compound, symmetry, system, functional, density of electronic states g(E) within roughly 0.4 eV on either side of the Fermi level [states/eV per atom]
Nb2ZrSi2C5, No. 156, "Al_Si (site 2 of 2), 1 out of 8", OFR2, 0.260